DFT results

Within GAM, CoNi3Cu3 (R3m) is found to have a magnetic moment per atom of 0.51 μ_B/atom.
W substituting for Fe in LiLa2FeO6 (R-3) (1 in 4) was studied in BLYP+U (remark: not the ground state), where its net spin magnetisation per cell equals 9.999 Bohr magnetons and its max. atomic spin moment m<sub>s</sub> equals 3.117 Bohr magnetons.